BaZn2F6 (space group C2/m) by r2SCAN → elastic constant C11 74.6 GPa, elastic constant C12 36.2 GPa, elastic constant C13 50.0 GPa, elastic constant C22 94.0 GPa, elastic constant C23 37.7 GPa, elastic constant C33 103 GPa
IrP3O9 (space group P-1) by r2SCAN → elastic constant C11 71.8 GPa, elastic constant C12 10.5 GPa, elastic constant C13 22.8 GPa, elastic constant C22 47.9 GPa, elastic constant C23 4.5 GPa, elastic constant C33 62.8 GPa
monoclinic C6H8Cl2N2O2Zn (space group Pc) by r2SCAN+rVV10 → elastic constant C46 0.0 GPa
monoclinic V5W2Mo5 (space group C2/m) by r2SCAN → elastic constant C44 131 GPa, elastic constant C55 63.9 GPa, elastic constant C66 67.8 GPa, elastic constant C15 3.4 GPa, elastic constant C25 -2.4 GPa, elastic constant C35 2.9 GPa
K3RhCl6 (space group P21/c) by r2SCAN+rVV10 → elastic constant C11 42.4 GPa, elastic constant C12 19.8 GPa, elastic constant C13 15.2 GPa, elastic constant C22 34.9 GPa, elastic constant C23 15.8 GPa, elastic constant C33 38.9 GPa
Zn2GaAsO6 (space group C2/c) by r2SCAN → elastic constant C11 246 GPa, elastic constant C12 111 GPa, elastic constant C13 112 GPa, elastic constant C22 323 GPa, elastic constant C23 136 GPa, elastic constant C33 317 GPa
ZnSiP (space group C2/m) by r2SCAN → elastic constant C11 182 GPa, elastic constant C12 65.1 GPa, elastic constant C13 10.3 GPa, elastic constant C22 184 GPa, elastic constant C23 12.4 GPa, elastic constant C33 117 GPa
rhombohedral LaBN2 (space group R-3c) by r2SCAN → elastic constant C11 300 GPa, elastic constant C12 161 GPa, elastic constant C13 84.0 GPa, elastic constant C33 152 GPa, elastic constant C44 41.0 GPa, elastic constant C14 -6.4 GPa
hexagonal VIrGa (space group P-62m) by r2SCAN → elastic constant C11 387 GPa, elastic constant C12 204 GPa, elastic constant C13 95.1 GPa, elastic constant C33 345 GPa, elastic constant C44 79.1 GPa
monoclinic Zr2TiSe6 (space group C2/m) by r2SCAN+rVV10 → elastic constant C46 16.3 GPa
CuZn5 (space group Cm) by r2SCAN → elastic constant C46 -7.6 GPa
tetragonal Sc2Ir3ZnSi4 (space group P-4m2) by r2SCAN → elastic constant C11 202 GPa, elastic constant C12 127 GPa, elastic constant C13 167 GPa, elastic constant C33 258 GPa, elastic constant C44 53.4 GPa, elastic constant C66 34.5 GPa
SrIn3Sn (space group Cmcm) by r2SCAN (remark: elastically unstable) → elastic constant C11 52.1 GPa, elastic constant C12 30.1 GPa, elastic constant C13 39.2 GPa, elastic constant C22 61.7 GPa, elastic constant C23 29.6 GPa, elastic constant C33 46.7 GPa
trigonal Cr2SeS3 (space group P3m1) by r2SCAN+rVV10 → elastic constant C11 147 GPa, elastic constant C12 34.0 GPa, elastic constant C13 12.6 GPa, elastic constant C33 37.0 GPa, elastic constant C44 9.0 GPa, elastic constant C14 -0.3 GPa
LaMnAl11O19 (space group P63mc) by r2SCAN+U → elastic constant C11 400 GPa, elastic constant C12 167 GPa, elastic constant C13 107 GPa, elastic constant C33 320 GPa, elastic constant C44 102 GPa
monoclinic KBi(NO3)Cl3 (space group P2_1/c) by r2SCAN → elastic constant C46 -0.7 GPa
vacancy-ordered double perovskite Cs2PtBr6 (space group Fm-3m) by r2SCAN+rVV10 → elastic constant C11 23.7 GPa, elastic constant C12 11.5 GPa, elastic constant C44 11.5 GPa
Bi3CuO6 (space group P2/m) by r2SCAN → elastic constant C44 19.7 GPa, elastic constant C55 45.0 GPa, elastic constant C66 27.5 GPa, elastic constant C15 -6.9 GPa, elastic constant C25 -7.1 GPa, elastic constant C35 -30.5 GPa
monoclinic ZnIn2SeS3 (space group P2/m) by r2SCAN+rVV10 → elastic constant C11 105 GPa, elastic constant C12 44.0 GPa, elastic constant C13 22.1 GPa, elastic constant C22 103 GPa, elastic constant C23 22.1 GPa, elastic constant C33 51.5 GPa
orthorhombic Ca4InSnN2 (space group Amm2) by r2SCAN → elastic constant C11 120 GPa, elastic constant C12 24.2 GPa, elastic constant C13 34.4 GPa, elastic constant C22 119 GPa, elastic constant C23 21.4 GPa, elastic constant C33 81.2 GPa
monoclinic AgBi3Se5 (space group C2/m) by r2SCAN+rVV10 → elastic constant C44 10.2 GPa, elastic constant C55 22.6 GPa, elastic constant C66 26.2 GPa, elastic constant C15 3.9 GPa, elastic constant C25 1.4 GPa, elastic constant C35 12.1 GPa
tetragonal MnPt5Ga (space group P4/mmm) by r2SCAN → elastic constant C11 285 GPa, elastic constant C12 181 GPa, elastic constant C13 157 GPa, elastic constant C33 229 GPa, elastic constant C44 90.0 GPa, elastic constant C66 121 GPa
BiMnWO6 (space group Cc) by r2SCAN+U → elastic constant C44 49.2 GPa, elastic constant C55 55.7 GPa, elastic constant C66 66.9 GPa, elastic constant C15 -27.4 GPa, elastic constant C25 12.1 GPa, elastic constant C35 -5.3 GPa
triclinic C14H34N4O4 (space group P-1) by r2SCAN+rVV10 → elastic constant C45 4.2 GPa, elastic constant C46 6.0 GPa, elastic constant C56 4.4 GPa